gaseous CoCl2(py), name: dichloro(pyridine)cobalt
functional: binary-encounter-Bethe (BEB) theory on Hartree-Fock orbitals with an ωB97M-V threshold
remark: not checked against measurements; its ionization threshold is unsure
total ionisation cross section σ_ion for 10 eV electrons: 0.0141 Å²
total ionisation cross section σ_ion for 12 eV electrons: 0.455 Å²

N-decorated V_O near the interface of HfO2/SiO2/Si(001), a-SiO2 region, 0.1 Å from interface 1 (top face of Si(001) facing SiO2)
functional: r²SCAN
remark: one site in one model; shallow levels aren't counted
thermodynamically stable charge state with the Fermi level at the Si valence band maximum: 0.00 e
q at E_F = E_CBM of Si: -1 e

cubic Co [Fm-3m], stretched along [100], otherwise unconstrained
functional: GGA-PBEsol
separation of the neighboring cobalt atoms pulled apart most under tensile loading to 12.5% strain: 2.572 Å

HfZrO4 [Pc], nitrogen in an interstitial position, net spin moment: 1 μB for charge +2, 0 μB for charge +1, metastable defect configuration for charge +1
functional: DD-r²SCAN + one-dimensional multiphonon theory with HSE06 coupling
remark: the host also self-traps holes; from an extrapolated curve; such values missed their lab check badly, and real capture can be far faster
direct nonradiative multiphonon hole capture cross section at T = 300 K, initial charge state +1: 2.9e-16 cm²

clean (110) surface of GaAs, surface As atom (bonded to 3 Ga, and to F of the adsorbate; 0.4 Å below the adsorbate-free surface's top heavy atom) beside reacted XeF2 (split into Xe (with no bond to the surface), F (on Ga) and F (on As)), coverage 0.74 × 10¹⁴ cm⁻²
functional: PBEsol ΔSCF on r²SCAN+rVV10 geometries
remark: its lab check passed, but had no case like this; its calibration, in a metal, may not carry over; other products may be lower
As 3d5/2 binding energy (referenced to the vacuum level of the adsorbate-free surface, calibrated to one measured line): 46.94 eV

antimony cluster containing 6 atoms, supported on platinum(111), unreacted with the surface
functional: RPBE
remark: the same calculation in r2SCAN+rVV10 missed its lab check; a larger cell may hold a lower, longer shape
heaped or upright form energy, taken relative to the flat-lying form: 3.67 eV

tetragonal NbAl3 [I4/mmm], titanium diffusing by the vacancy mechanism, substitutional on the Al site, paired with V_Al
functional: r²SCAN
remark: not checked against measurements; an upper bound; activation energies built on it missed their lab check
in-plane migration barrier, (001) plane: 1.43 eV
upper bound on the barrier to 3D long-range migration, E_m: 1.66 eV
highest transition-state energy among the impurity hops, referenced to the ground-state impurity–vacancy complex: 0.92 eV

CH3 adsorbed on Mo(110) already carrying 6.2 I adatoms per square nanometre, slab area 1.12 × 10⁻¹⁴ cm² per cell
functional: rev-vdW-DF2
remark: this method missed its lab check on clean surfaces
adsorption energy ΔE_ads (exothermic negative): -2.00 eV
coverage-induced change in adsorption energy from the clean surface (positive if weaker): 0.69 eV

gaseous TaF4(OH), name: tetrafluoro(hydroxo)tantalum
functional: CCSD(T)//ωB97X-D3(BJ)
remark: not checked against measurements
vertical ionisation energy (VIE): 13.82 eV
adiabatic IP: 11.58 eV
vertical electron affinity EA_v: 0.19 eV
EA_adiab: 0.96 eV
VDE of the anion: 2.12 eV

wurtzite AlN [P63mc], complex of a missing aluminum atom and a substitutional sulfur impurity at the nitrogen site, net spin moment: 2 μB for charge 0, 1 μB for charge -1, metastable defect configuration for charge -1
functional: HISS
remark: from an extrapolated curve; such barriers missed their lab check, and real ones can be far lower
classical h⁺ capture barrier (CCD curve crossing, q_initial = -1): 0.93 eV

amorphous In-Ga-Zn oxide (In:Ga:Zn = 5:1:6), O atom (neighbours In at 2.16 Å (which has 5 O), In at 2.16 Å (5 O), In at 2.26 Å (5 O), In at 2.27 Å (6 O); 2.71 Å from the defect) at an O vacancy (charge +2; the missing O was bonded to 3 In; nearest metals In at 2.1 Å, In at 2.3 Å, In at 2.4 Å, In at 3.0 Å and In at 3.2 Å), 1 eV broadening, energy scale calibrated to ZnO's measured peak
functional: LAK with a full core hole on r²SCAN geometries
remark: such values missed their lab check; a learned potential made the glass
rising-edge energy at 0.25 Mb in the O K-edge absorption spectrum: 531.21 eV
normalized first moment of the O K-edge XAS spectrum over 528–548 eV: 537.95 eV
energy position of peak 1 of 2 in the O K-edge X-ray absorption near-edge structure: 534.5 eV
energy of the 2nd of 2 peaks in the O K-edge XANES: 537.3 eV

clausthalite (PbSe), silicon in an interstitial position
functional: HSE
remark: a further charge may be stable; a lower state may be missing; this method missed its lab check
highest stable charge state: 4 e
minimum stable charge q_min: 0.00 e

single Sb atom adsorbed at the B step edge (triangular microfacet) of Cu(111)
functional: r²SCAN+rVV10
remark: not checked against measurements
E_ads(step foot) relative to the gas-phase atom (negative = exothermic): -4.142 eV

amorphous gallium zinc oxide (1:1 Ga:Zn) with one O replaced by N, at an O site with original bond lengths of 1.85 and 1.89 Å (Ga–O) and 1.97 Å (Zn–O)
functional: HSE
remark: a learned potential made the glass; not checked against measurements, and a related check on crystals missed; one site in one model; includes a lasting rearrangement of the glass
V_O filling energy per ½N2 (charge 0 vacant, -1 occupied, ε_F at the CBM, negative if energy is released): -0.94 eV
V_O filling energy per ½N2 (charge +2 vacant, -1 occupied, ε_F at the CBM, negative if energy is released): -1.33 eV

amorphous InZnO_x (In/Zn = 2/1), In atom (bonded to 5 O; 3.41 Å from the defect) at an O vacancy holding one H (charge +1; as H on metal; the missing O was bonded to 1 In and 2 Zn; nearest metals Zn at 1.9 Å, In at 1.9 Å, Zn at 2.4 Å, In at 3.4 Å and In at 3.5 Å)
functional: LAK on r²SCAN geometries
remark: such values missed their lab check, which had only other elements; a learned potential made the glass
QCC C_Q for In-115: 163 MHz

tetragonal (P42/nmc) HfO2 with Mg on 6.25% of the cation sites and compensating vacancies on 3.12% of the O sites, clamped to the polar phase's (111) plane at -2% biaxial strain, in its own lowest orientation, one quasi-random Hf30Mg2O62 cell
functional: DFT-LDA
remark: not checked against measurements; the tetragonal cell is distorted, and is tetragonal only on average
one third of the trace of the optical dielectric tensor: 4.94